At the rev-vdW-DF2 level, Co(iPr-dad)2 adsorbed on Co/Si-terminated CoSi2(110) (iPr-dad: 1,4-diisopropyl-1,4-diazabutadiene) shows a minimum adsorbate–surface C–Co distance of 2.28 Å, a d_max(C-C) within the adsorbate of 1.53 Å, a longest Co-N bond length in the adsorbate of 1.92 Å and a longest C-N bond length in the adsorbate of 1.48 Å.